{"formula": "TiP2O6F2", "sg": "P-3m1, No. 164", "xc": "HSE06+BSE", "exciton binding energy (lowest direct state) [eV]": 1.396, "lowest optically allowed excitonic transition energy [eV]": 3.294, "589 nm refractive index with excitonic contributions included": 1.849}
{"formula": "Sb6WO12", "sg": "R-3", "xc": "r²SCAN", "average high-frequency dielectric constant": 4.689, "long-wavelength index of refraction (isotropic average)": 2.166, "signed birefringence (nε − nω)": 0.165}
{"formula": "Co2NiCdN", "sg": "P4/mmm, No. 123", "case": "keeping the Co2NiZnN lattice", "xc": "SCAN", "net magnetic moment μ [Bohr magnetons per atom]": 0.61}
{"formula": "BeCN2", "sg": "I-4m2", "xc": "optB86b-vdW", "remark": "without LO-TO splitting", "highest phonon wavenumber at q = 0 (without LO–TO splitting) [cm^-1]": 2127}
{"formula": "PrSeF", "sg": "P4/nmm", "xc": "GGA-PBEsol", "volume [Å³ per atom]": 18.8}
{"formula": "La2TlO4F", "sg": "C2/m", "xc": "GGA-PBEsol", "bulk modulus K [GPa]": 120}
{"formula": "FeBe3", "sg": "P4/mmm, No. 123", "case": "[110] axis strained uniaxially by +1.6%", "xc": "HSE", "remark": "not the ground state; doubtful: it relaxed to a cell whose proportions differ from the given one's by over 8%", "volume [Å³ per atom]": 8.8}
{"formula": "ZrTiGe", "sg": "I4/mmm", "xc": "vdW-DF2", "DOS within ~0.2 eV of EF [states/eV per atom]": 0.989}
{"formula": "Ba2SrRe2O8", "sg": "R-3m", "xc": "r²SCAN", "remark": "not the ground state", "net magnetic moment μ [Bohr magnetons per atom]": 0.31}
{"formula": "Ge5SSe2Te2", "sg": "R3m, No. 160", "xc": "LDA", "volume [Å³ per atom]": 22.7}
{"formula": "ordered Mg0.2Cd0.8S", "sg": "I-4, No. 82", "xc": "HSE", "ΔHf [eV/atom]": -0.94}
{"formula": "TiNbCN", "sg": "P4mm, No. 99", "xc": "HSE", "calculated energy band gap [eV]": 0.00}